DFT results

HISS run on interstitial F near the interface of amorphous Al2O3 on amorphous InGaZn4O7, 7.0 Å into the amorphous InGaZn4O7 from interface 1, bonded to 1 In + 1 Zn at charge +1, bonded to 1 In + 1 Zn at charge -1 (remark: one site in one model; involves a charge at which the stack's own anions bond to each other; the same calculation in HSE06 missed its lab check) finished: thermodynamic charge-state transition energy (+1/-1) measured from the valence band top of amorphous InGaZn4O7 = 1.76 eV
r2SCAN meta-GGA run on V_O + N near the interface of a-HfO2 on a-InGaZn4O7, in the amorphous HfO2, 0.2 Å away from interface 1 (remark: one site in one model; includes a wider rearrangement of the stack; the same calculation in HSE06 missed its lab check) finished: thermodynamic charge-state transition energy (+4/+2) measured from the valence band top of amorphous InGaZn4O7 = 0.84 eV